Computed values

Q: What does HSE give for the C(O)-Ca(Ga) complex in β-Ga2O3 (charge 0, spin 1/2, on the O site with 3 Ga at a mean 1.91 Å and the Ga site with 6 O at a mean 2.00 Å, about C1 symmetry, nucleus: Ga with 5 O at 1.99 to 2.08 Å and 1 C at 2.06 Å, 2.06 Å from the atom with the most spin) (remark: the isotropic part lacks core polarization)?
A: The principal ⁶⁹Ga hyperfine value (smallest in size) is -41.5 MHz, the principal ⁶⁹Ga hyperfine value (middle in size) is -57.4 MHz and the principal ⁶⁹Ga hyperfine value (largest in size) is -61.3 MHz.

Task: estimate the HSE result for the Ge(Ga)-N(i) complex in GaN (charge +1, spin 1/2, about C1 symmetry, nucleus: Ga with 4 N at 1.90 to 1.93 Å, 1.9 Å from the atom with the most spin) (remark: the isotropic part lacks core polarization).
Answer: principal ⁶⁹Ga hyperfine value (smallest in size) -4.12 MHz, principal ⁶⁹Ga hyperfine value (middle in size) -5.76 MHz and principal ⁶⁹Ga hyperfine value (largest in size) 21.4 MHz